r²SCAN+rVV10 gives N₂ on the silanol-free α-quartz SiO₂(0001) surface terminated by Si–O–Si bridges (intact molecule, surface coverage 0.70 nm^-2) a shortest nonbonded distance from adsorbate N to surface O of 3.17 Å and a largest change in N-N bond length on adsorption of 0.000 Å.